{"formula": "AsAl3N3Sb", "sg": "Cm", "xc": "HISS", "electronic DOS in a window of about ±0.2 eV centered on the Fermi energy [states/eV per atom]": 0.045}
{"formula": "Ni4Pd4Fe", "sg": "C2/m", "xc": "r2SCAN", "electronic DOS in a window of about ±0.2 eV centered on the Fermi energy [states/eV per atom]": 0.891, "electron spin polarization in an energy window around EF [%]": -75.37, "maximum site-projected spin moment [μ_B]": 3.455}
{"formula": "CuTi6P2", "sg": "P-62m", "xc": "HSE06", "elastic constant C33 [GPa]": 233.7, "elastic constant C44 [GPa]": 111.1, "Poisson's ratio (Voigt–Reuss–Hill average)": 0.245, "vL (polycrystal) [km/s]": 7.565, "polycrystalline transverse sound velocity [km/s]": 4.397, "Debye temperature from elastic constants [K]": 591.9}
{"formula": "BiFe2SbO8", "sg": "Immm", "xc": "MACE-MPA-0 (machine-learned potential)", "mean atomic volume [A^3/atom]": 12}